Simulation summary

AlInNb₄C₂ (space group #187) by r2SCAN -> average Bader volume of Nb 14.5 Å^3, average Bader volume of In 22.5 Å^3, average Bader volume of Al 18.5 Å^3, average Bader volume of C 11.2 Å^3
Co₂BaGe₂ (space group #70) by r2SCAN -> number of electrons in occupied 4p states per Ge atom 3.3, Ge 4p-band center vs. E_F (occupied states) -2.95 eV
Mn₂CaI₆ (space group #162) by r2SCAN+U+rVV10 -> mean Mn spin moment together with the spin it induces in its surroundings 5 Bohr magnetons
MgCuAcSe₃ (space group #11) by r2SCAN -> atomic volume 24.1 Å3/atom
GaRbH₂AsO₄F₃ (space group #15) by r2SCAN -> number of electrons in occupied 2p states per O atom 5.0, occupied O 2p band centre relative to the VBM -2.05 eV, number of electrons in occupied 2p states per F atom 5.6, occupied F 2p band centre relative to the VBM -2.03 eV
PdMg₃Ca (space group #62) by r2SCAN -> reflectance at 450 nm 71 %, reflectance at 550 nm 82 %, reflectance at 633 nm 85 %, reflectance at 650 nm 85 %
In₆YCa₅ (space group #71) by r2SCAN -> atomic volume 27.9 Å3/atom
Ga₃Ni₂Ba₂ (space group #12) by r2SCAN -> number of electrons in occupied 4p states per Ga atom 2.6, Ga 4p-band center vs. E_F (occupied states) -2.75 eV